Task: estimate the HSE06 result for the Zr interstitial in Si (charge +1, spin 3/2, about Td symmetry, nucleus: Si with 4 Si at 2.34 to 2.36 Å, 4.54 Å from the atom with the most spin, mean of 12 alike) (remark: the isotropic part lacks core polarization).
Answer: smallest-magnitude principal value of the ²⁹Si hyperfine tensor -3.92 MHz, ²⁹Si principal hyperfine coupling constant (intermediate in magnitude) -3.98 MHz and ²⁹Si HF tensor principal value A_ii (largest in magnitude) -4.25 MHz

Task: estimate the HSE06 result for Si-site Ga adjacent to O-site N in α-quartz SiO2 (P3221) (charge +1, spin 1/2, about C1 symmetry, nucleus: Si with 4 O at 1.58 to 1.73 Å, 2.83 Å from the atom with the most spin) (remark: the isotropic part lacks core polarization).
Answer: smallest-magnitude principal value of the ²⁹Si hyperfine tensor 7.15 MHz, ²⁹Si principal hyperfine coupling constant (intermediate in magnitude) 8.28 MHz and ²⁹Si HF tensor principal value A_ii (largest in magnitude) 9.14 MHz

Task: estimate the HSE06 result for a Si antisite on the N site adjacent to a vacant N site in beta-Si3N4 (charge -3, spin 1/2, on the N site with 3 Si at a mean 1.74 Å and the N site with 3 Si at a mean 1.74 Å, about C1 symmetry, nucleus: Si with 4 N at 1.71 to 1.75 Å, 3.23 Å from the atom with the most spin) (remark: the isotropic part lacks core polarization).
Answer: smallest-magnitude principal value of the ²⁹Si hyperfine tensor -48.7 MHz, ²⁹Si principal hyperfine coupling constant (intermediate in magnitude) -49.0 MHz and ²⁹Si HF tensor principal value A_ii (largest in magnitude) -57.1 MHz

Q: What does HSE06 give for Si-site As adjacent to the N interstitial in 4H-SiC (4H polytype, charge +1, spin 1/2, on the quasi-cubic site of Si, about C1 symmetry, nucleus: Si with 4 C at 1.80 to 1.88 Å, 1.8 Å from the atom with the most spin) (remark: the isotropic part lacks core polarization)?
A: The smallest-magnitude principal value of the ²⁹Si hyperfine tensor is 30.3 MHz, the ²⁹Si principal hyperfine coupling constant (intermediate in magnitude) is 31.0 MHz and the ²⁹Si HF tensor principal value A_ii (largest in magnitude) is 33.9 MHz.